DFT results

HfO2:Ti (Pca2₁, Ti on 12.5% of cation sites), zero stress, single Hf28Ti4O64 SQS, homogeneous polarization switching via Pbcm, O ions crossing the cation planes; r2SCAN+rVV10 (remark: this method missed its lab check; real films switch at far lower fields); intrinsic coercive field from the path's steepest slope (forward) 15.3 MV/cm; intrinsic coercive field from the path's steepest slope (backward) 15.2 MV/cm
wurtzite Al0.83Sc0.17N with Y on 12.5% of the cation sites, stress-free, one quasi-random Al34Sc8Y6N48 cell, uniform polarization reversal through the layered hexagonal structure; r2SCAN+rVV10 (remark: this method missed its lab check; real films switch at far lower fields); intrinsic coercive field from the path's steepest slope (forward) 17.9 MV/cm; intrinsic coercive field from the path's steepest slope (backward) 19.6 MV/cm
Pca2₁ HfO2 with 12.5% Ta on cation sites and 6.25% N on anion sites, no applied stress, one quasirandom Hf28Ta4O60N4 supercell, single-domain homogeneous reversal by way of the T phase (P4_2/nmc); LDA (remark: the same calculation in r2SCAN+rVV10 missed its lab check; the tetragonal structure is distorted; real films switch at far lower fields); intrinsic coercive field from the path's steepest slope (forward) 19.3 MV/cm; intrinsic coercive field from the path's steepest slope (backward) 20.2 MV/cm
orthorhombic Pca2₁ HfO2, (011) film, biaxial strain ε = +2%, uniform switching, oxygen passing through the cation planes via the Pbcm structure; LDA (remark: the same calculation in r2SCAN+rVV10 missed its lab check; real films switch at far lower fields); intrinsic coercive field from the path's steepest slope (forward) 17.6 MV/cm; intrinsic coercive field from the path's steepest slope (backward) 17.5 MV/cm
polar orthorhombic (Pca21) HfO2 with Lu on 6.25% of the cation sites and Ta on 6.25% of the cation sites, stress-free, one quasi-random Hf28Lu2Ta2O64 cell, uniform polarization reversal through the tetragonal structure; PBEsol (remark: the same calculation in r2SCAN+rVV10 missed its lab check; real films switch at far lower fields); intrinsic coercive field from the path's steepest slope (forward) 20.7 MV/cm; intrinsic coercive field from the path's steepest slope (backward) 17.0 MV/cm
polar orthorhombic (Pca2_1) Hf0.5Zr0.5O2, Y on 6.25% of cation sites, compensating O vacancies on 1.56% of O sites, uncompensated O vacancies on 1.56% of O sites, at zero stress, one Hf15Zr15Y2O62 SQS realization, spatially uniform switching, roles of polar and spacer layers exchanged; LDA (remark: the same calculation in r2SCAN+rVV10 missed its lab check; an electronic state is unsure; real films switch at far lower fields); intrinsic coercive field from the path's steepest slope (forward) 9.0 MV/cm; intrinsic coercive field from the path's steepest slope (backward) 11.6 MV/cm
Hf0.5Zr0.5O2:Ge (polar orthorhombic, Pca2_1) with Ge on 3.12% of cation sites and 3.12% of O sites vacant, the vacancies uncompensated, zero stress, single Zr16Hf15GeO62 SQS, homogeneous polarization switching via Pbcm, O ions crossing the cation planes; PBEsol (remark: the same calculation in r2SCAN+rVV10 missed its lab check; real films switch at far lower fields); intrinsic coercive field from the path's steepest slope (forward) 14.2 MV/cm; intrinsic coercive field from the path's steepest slope (backward) 14.6 MV/cm
ZrO2:Sc (Pca2₁, 6.25% cation-site substitution, 1.56% of O sites vacant for charge balance), biaxially strained (+2%) (111) film, single Zr30Sc2O63 SQS, coherent polarization reversal, O-crossing path through Pbcm (cation planes traversed); r²SCAN (remark: the same calculation in r2SCAN+rVV10 missed its lab check; real films switch at far lower fields); intrinsic coercive field from the path's steepest slope (forward) 15.8 MV/cm; intrinsic coercive field from the path's steepest slope (backward) 15.9 MV/cm
polar orthorhombic (Pca21) Hf0.5Zr0.5O2 with Ga on 6.25% of the cation sites and compensating vacancies on 1.56% of the O sites, (001) film at -2% biaxial strain, one quasi-random Hf15Zr15Ga2O63 cell, uniform polarization reversal with the polar and spacer layers swapping roles; r2SCAN+rVV10 (remark: this method missed its lab check; real films switch at far lower fields); intrinsic coercive field from the path's steepest slope (forward) 9.0 MV/cm; intrinsic coercive field from the path's steepest slope (backward) 7.0 MV/cm
ZrO2:Gd (Pca2₁, 6.25% cation-site substitution, 1.56% of O sites vacant for charge balance), biaxially strained (+3%) (001) film, single Zr30Gd2O63 SQS, coherent polarization reversal, O-crossing path through Pbcm (cation planes traversed); PBEsol (remark: the same calculation in r2SCAN+rVV10 missed its lab check; real films switch at far lower fields); intrinsic coercive field from the path's steepest slope (forward) 15.3 MV/cm; intrinsic coercive field from the path's steepest slope (backward) 14.2 MV/cm
HfO2:Si (polar orthorhombic, Pca2_1) with Si on 6.25% of cation sites and 3.12% of O sites vacant, the vacancies uncompensated, at zero stress, one Hf30Si2O62 SQS realization, spatially uniform switching, roles of polar and spacer layers exchanged; LDA (remark: the same calculation in r2SCAN+rVV10 missed its lab check; real films switch at far lower fields); intrinsic coercive field from the path's steepest slope (forward) 18.2 MV/cm; intrinsic coercive field from the path's steepest slope (backward) 5.3 MV/cm
polar orthorhombic (Pca21) HfO2 with Al on 6.25% of the cation sites and Ta on 6.25% of the cation sites, stress-free, one quasi-random Hf28Al2Ta2O64 cell, uniform polarization reversal with the polar and spacer layers swapping roles; r2SCAN+rVV10 (remark: this method missed its lab check; real films switch at far lower fields); intrinsic coercive field from the path's steepest slope (forward) 11.7 MV/cm; intrinsic coercive field from the path's steepest slope (backward) 11.4 MV/cm
polar orthorhombic (Pca21) Hf0.5Zr0.5O2 with Ce on 6.25% of the cation sites, (111) film at +2% biaxial strain, one quasi-random Hf15Zr15Ce2O64 cell, uniform polarization reversal through the tetragonal structure; r2SCAN+rVV10 (remark: this method missed its lab check; the tetragonal structure is distorted; real films switch at far lower fields); intrinsic coercive field from the path's steepest slope (forward) 9.8 MV/cm; intrinsic coercive field from the path's steepest slope (backward) 9.2 MV/cm
polar orthorhombic (Pca21) HfO2 with W on 6.25% of the cation sites and compensating vacancies on 3.12% of the cation sites, stress-free, one quasi-random Hf29W2O64 cell, uniform polarization reversal through the tetragonal structure; LDA (remark: the same calculation in r2SCAN+rVV10 missed its lab check; the tetragonal structure is distorted; real films switch at far lower fields); intrinsic coercive field from the path's steepest slope (forward) 19.6 MV/cm; intrinsic coercive field from the path's steepest slope (backward) 15.2 MV/cm
ZrO2:Ge (Pca2₁, Ge on 9.38% of cation sites), zero stress, single Zr29Ge3O64 SQS, homogeneous polarization switching via Pbcm, O ions crossing the cation planes; r2SCAN+rVV10 (remark: this method missed its lab check; the polar phase is strongly distorted; real films switch at far lower fields); intrinsic coercive field from the path's steepest slope (forward) 17.1 MV/cm; intrinsic coercive field from the path's steepest slope (backward) 18.0 MV/cm
wurtzite AlN with 8.33% B on the cation sublattice, (0001) epitaxial film, biaxial strain of +1%, alloy modelled by one Al44B4N48 SQS, spatially uniform P reversal passing through hexagonal BN-like layers; r²SCAN (remark: the same calculation in r2SCAN+rVV10 missed its lab check; real films switch at far lower fields); intrinsic coercive field from the path's steepest slope (forward) 32.5 MV/cm; intrinsic coercive field from the path's steepest slope (backward) 32.5 MV/cm
Ca and Hf co-doped wurtzite AlN (4.17% and 4.17% of cation sites, respectively), zero stress, single Al44Ca2Hf2N48 SQS, homogeneous polarization switching via the nonpolar h-BN-like phase; r2SCAN+rVV10 (remark: this method missed its lab check; real films switch at far lower fields); intrinsic coercive field from the path's steepest slope (forward) 27.0 MV/cm; intrinsic coercive field from the path's steepest slope (backward) 26.8 MV/cm
polar orthorhombic (Pca21) HfO2 with Y on 6.25% of the cation sites, Sc on 6.25% of the cation sites and compensating vacancies on 3.12% of the O sites, stress-free, one quasi-random Hf28Y2Sc2O62 cell, uniform polarization reversal with the polar and spacer layers swapping roles; PBEsol (remark: the same calculation in r2SCAN+rVV10 missed its lab check; real films switch at far lower fields); intrinsic coercive field from the path's steepest slope (forward) 9.3 MV/cm; intrinsic coercive field from the path's steepest slope (backward) 7.5 MV/cm
Zn and Nb co-doped wurtzite GaN (25% and 12.5% of cation sites, respectively), zero stress, single Ga30Zn12Nb6N48 SQS, homogeneous polarization switching via the nonpolar h-BN-like phase; r²SCAN (remark: the same calculation in r2SCAN+rVV10 missed its lab check; real films switch at far lower fields); intrinsic coercive field from the path's steepest slope (forward) 25.7 MV/cm; intrinsic coercive field from the path's steepest slope (backward) 25.4 MV/cm
orthorhombic Pca2₁ Hf0.5Zr0.5O2, biaxially strained (+3%) (111) film, single Hf16Zr16O64 SQS, coherent polarization reversal, O-crossing path through Pbcm (cation planes traversed); LDA (remark: the same calculation in r2SCAN+rVV10 missed its lab check; real films switch at far lower fields); intrinsic coercive field from the path's steepest slope (forward) 17.3 MV/cm; intrinsic coercive field from the path's steepest slope (backward) 17.5 MV/cm
wurtzite AlN with 16.7% Lu on the cation sublattice, (0001) epitaxial film, biaxial strain of 0%, alloy modelled by one Al40Lu8N48 SQS, spatially uniform P reversal passing through hexagonal BN-like layers; r²SCAN (remark: the same calculation in r2SCAN+rVV10 missed its lab check; real films switch at far lower fields); intrinsic coercive field from the path's steepest slope (forward) 32.5 MV/cm; intrinsic coercive field from the path's steepest slope (backward) 32.5 MV/cm
wurtzite Al0.67Sc0.33N with 12.5% Lu on the cation sublattice, zero stress, single Al26Sc16Lu6N48 SQS, homogeneous polarization switching via the nonpolar h-BN-like phase; r²SCAN (remark: the same calculation in r2SCAN+rVV10 missed its lab check; real films switch at far lower fields); intrinsic coercive field from the path's steepest slope (forward) 11.2 MV/cm; intrinsic coercive field from the path's steepest slope (backward) 10.9 MV/cm
Sc-doped wurtzite GaN with Sc on 25% of cation sites, confined to alternate (0001) planes, stress-free conditions, Ga36Sc12N48 computational cell, concerted polarization reversal of the whole cell via the layered hexagonal geometry; r2SCAN+rVV10 (remark: this method missed its lab check; real films switch at far lower fields); intrinsic coercive field from the path's steepest slope (forward) 30.1 MV/cm; intrinsic coercive field from the path's steepest slope (backward) 30.1 MV/cm
polar orthorhombic Hf0.5Zr0.5O2 whose cation sites are 3.12% Ga and 3.12% Sc, with 1.56% of the O sites vacant to compensate, at zero stress, one Hf15Zr15GaScO63 SQS realization, spatially uniform switching, roles of polar and spacer layers exchanged; r²SCAN (remark: the same calculation in r2SCAN+rVV10 missed its lab check; another path to the same state is lower; real films switch at far lower fields); intrinsic coercive field from the path's steepest slope (forward) 13.6 MV/cm; intrinsic coercive field from the path's steepest slope (backward) 10.9 MV/cm
Hf0.5Zr0.5O2:Ni (Pca2₁, 6.25% cation-site substitution, 3.12% of O sites vacant for charge balance), at zero stress, one Hf15Zr15Ni2O62 SQS realization, spatially uniform switching, roles of polar and spacer layers exchanged; PBEsol (remark: the same calculation in r2SCAN+rVV10 missed its lab check; real films switch at far lower fields); intrinsic coercive field from the path's steepest slope (forward) 10.3 MV/cm; intrinsic coercive field from the path's steepest slope (backward) 6.7 MV/cm
HfO2:Ce (Pca2₁, Ce on 6.25% of cation sites), (111) layer under equibiaxial strain of -3%, one Hf30Ce2O64 special quasi-random cell, domain-wall-free polarization reversal through the tetragonal phase; LDA (remark: the same calculation in r2SCAN+rVV10 missed its lab check; real films switch at far lower fields); intrinsic coercive field from the path's steepest slope (forward) 10.2 MV/cm; intrinsic coercive field from the path's steepest slope (backward) 10.3 MV/cm
Hf0.5Zr0.5O2:Mg (Pca2₁, 3.12% cation-site substitution, 1.56% of O sites vacant for charge balance), uniform switching with polar-spacer interchange, (111) film, ε_biax = -1%, one quasirandom Zr16Hf15MgO63 cell; r²SCAN (remark: the same calculation in r2SCAN+rVV10 missed its lab check; real films switch at far lower fields); intrinsic coercive field from the path's steepest slope (forward) 10.8 MV/cm; intrinsic coercive field from the path's steepest slope (backward) 8.4 MV/cm
ZrO2:Ti (Pca2₁, Ti on 6.25% of cation sites), (111) layer under equibiaxial strain of +1%, one Zr30Ti2O64 special quasi-random cell, domain-wall-free polarization reversal through the tetragonal phase; LDA (remark: the same calculation in r2SCAN+rVV10 missed its lab check; real films switch at far lower fields); intrinsic coercive field from the path's steepest slope (forward) 8.3 MV/cm; intrinsic coercive field from the path's steepest slope (backward) 10.4 MV/cm
wurtzite AlN with 16.7% Y on the cation sublattice, (0001) epitaxial film, biaxial strain of +3%, alloy modelled by one Al40Y8N48 SQS, spatially uniform P reversal passing through hexagonal BN-like layers; LDA (remark: the same calculation in r2SCAN+rVV10 missed its lab check; real films switch at far lower fields); intrinsic coercive field from the path's steepest slope (forward) 19.3 MV/cm; intrinsic coercive field from the path's steepest slope (backward) 19.2 MV/cm
polar orthorhombic ZrO2 whose cation sites are 3.12% La and 3.12% Gd, with 1.56% of the O sites vacant to compensate, no applied stress, one quasirandom Zr30LaGdO63 supercell, single-domain homogeneous reversal by way of the T phase (P4_2/nmc); LDA (remark: the same calculation in r2SCAN+rVV10 missed its lab check; real films switch at far lower fields); intrinsic coercive field from the path's steepest slope (forward) 9.3 MV/cm; intrinsic coercive field from the path's steepest slope (backward) 7.4 MV/cm
wurtzite Al0.75Sc0.25N with 16.7% Ga on the cation sublattice, (0001) epitaxial film, biaxial strain of +2%, alloy modelled by one Al28Sc12Ga8N48 SQS, spatially uniform P reversal passing through hexagonal BN-like layers; r2SCAN+rVV10 (remark: this method missed its lab check; real films switch at far lower fields); intrinsic coercive field from the path's steepest slope (forward) 21.2 MV/cm; intrinsic coercive field from the path's steepest slope (backward) 20.8 MV/cm
Pca2₁ Hf0.5Zr0.5O2 with 3.12% Al on cation sites and 1.56% F on anion sites, zero stress, single Zr16Hf15AlO63F SQS, homogeneous polarization switching via Pbcm, O ions crossing the cation planes; r²SCAN (remark: the same calculation in r2SCAN+rVV10 missed its lab check; real films switch at far lower fields); intrinsic coercive field from the path's steepest slope (forward) 14.4 MV/cm; intrinsic coercive field from the path's steepest slope (backward) 14.4 MV/cm